Calculated properties

## MnP-type NiSi with Cl substituted on Si sites at the (110) twin boundary, most favorable segregation site, 1 solute per 0.68 nm²
r2SCAN results
smallest Cl-Ni spacing around the Cl solute: 2.25 Å
smallest Cl-Si spacing around the Cl solute: 2.83 Å
atoms-in-molecules (AIM) charge of the Cl solute atom: -0.58 e
atomic volume of the Cl solute (Voronoi): 14.0 Å^3

## NiAl(110)/SiO₂(0001) coincidence interface (α-quartz, O-terminated), Cl on Al site, ground-state solute site, one solute per 1.74 nm² of interface, lattice-matched at 15:8 surface cells with a 30° twist, SiO₂ strained by 2.9% and 0.8%
r2SCAN results
remark: an idealized interface, with no sites tried inside the SiO2; the partner has distorted; a lower, rearranged form isn't counted
smallest Cl-Ni spacing around the Cl solute: 2.18 Å
smallest Cl-O spacing around the Cl solute: 2.94 Å
atoms-in-molecules (AIM) charge of the Cl solute atom: -0.55 e
atomic volume of the Cl solute (Voronoi): 19.6 Å^3